Compound; Symmetry; Functional; V/N [Å³ per atom]
Ba2Cu2Al intermetallic; R-3m; r2SCAN; 31.2
W11Mo5; Pm; r2SCAN; 15.8
AgZn7Ni8O16; R-3m; r2SCAN+U; 9.6
Rb3TaSe4 (rubidium tantalum selenide); Pnma; r2SCAN+rVV10; 34.8